[r2SCAN+rVV10 with PBEsol's Born charges and ε∞] TiO2 (rutile), (111) film at -3% biaxial strain, space group Cm, the ideal rutile cell's axes a ≤ b, single domain at 0 K and fixed strain (remark: this method missed its lab check; functionals disagree on how polar it is; seems to include a switch that may be irreversible; the cell is polar, so this may be a frozen ferroelectric's response; r2SCAN+rVV10 missed a lab check of how strain shifts anatase's soft mode; undoped rutile TiO2 comes out much too soft): field-induced polarization perpendicular to the film at 1 MV/cm, for the softer field polarity = 37.58 μC/cm², capacitive energy density at 1 MV/cm (E ⊥ film plane, softer bias direction) = 6.28 J/cm³